FeNb2S6 in Cm
functional: HSE06+D3
calculated smallest direct gap: 1.880 eV

WO3 in P-421m, +1.5% shear strain between [110] and [001]
functional: HSE06@PBE
calculated smallest direct gap: 2.804 eV
experimental value: unstrained WO3 (P21/c): smallest direct gap 3.5 eV (direct optical gap, photoelectrochemical)

NaBaLaBr6 in P3, -0.5% biaxial strain in the (0001) plane
functional: HSE
calculated smallest direct gap: 5.212 eV
energy relative to the unstrained cell: 0.188 meV/atom
mean in-plane stress, positive in tension: -0.185 GPa

Ba4N2HCl in R-3m
functional: evGW0@r2SCAN
calculated smallest direct gap: 1.974 eV

C6H18BGaO in P21/c
functional: rVV10
calculated smallest direct gap: 5.229 eV

GeAsSe in Pnna, +0.75% biaxial strain in the (001) plane
functional: CAM-B3LYP
calculated smallest direct gap: 5.182 eV

triclinic C$_{8}$H$_{9}$IN$_{2}$O$_{3}$ in P$\bar{1}$
functional: r2SCAN+D3(BJ)
calculated smallest direct gap: 3.506 eV

C26H26Br2N2S3 in P-1
functional: TM
calculated smallest direct gap: 1.049 eV

InAlSe3 in Cmc21, +3% biaxial strain in the (010) plane
functional: DD-RSH-CAM
calculated smallest direct gap: 2.085 eV

tetragonal Al$_{2}$MgSe$_{2}$S$_{2}$ in P$\bar{4}$
functional: HSE
calculated smallest direct gap: 4.127 eV
hole mass (harmonic mean over directions): 1.290 m_e

monoclinic In$_{2}$Sr$_{2}$O$_{2}$S$_{3}$ in C2/m
functional: HSE
calculated smallest direct gap: 3.090 eV

Ti$_{2}$ZrHfSe$_{8}$, two-dimensional crystal, +1% in-plane uniaxial strain perpendicular to the shortest lattice vector
functional: N12-SX
calculated smallest direct gap: 0.629 eV

NaNCO in Cmcm, at 8 GPa
functional: HSE06+D3
calculated smallest direct gap: 6.398 eV

ferrocene (C$_{10}$H$_{10}$Fe) in P2$_{1}$/c, under 4 GPa
functional: optB88-vdW
calculated smallest direct gap: 2.651 eV

SnSb2O6 in C2/c, -2.4% biaxial strain in the (001) plane
functional: HSE
calculated smallest direct gap: 0.511 eV

rhombohedral LaGaO3 in R-3c
functional: SCAN0
calculated smallest direct gap: 6.807 eV
experimental value: LaGaO3 (orthorhombic perovskite, Pnma): band gap 4.4 eV